DFT results

Formula; Symmetry; Functional; Density [g/cm³]; Energy above competing phases [meV/atom]; Cohesive energy [eV/atom]
BiMoO4; P-1; r2SCAN meta-GGA; 7.62; 73; 4.98